[r2SCAN+U] Ag5Cr2F12 (space group C2/m): bulk elastic modulus = 59 GPa
[r2SCAN+rVV10] AgNb2PS10 (space group C2/c): bulk elastic modulus = 26 GPa
[r²SCAN] CaCo2AsN (space group Cmcm): bulk elastic modulus = 112 GPa
[r²SCAN] SmPd2Ga (space group Pnma): bulk elastic modulus = 114 GPa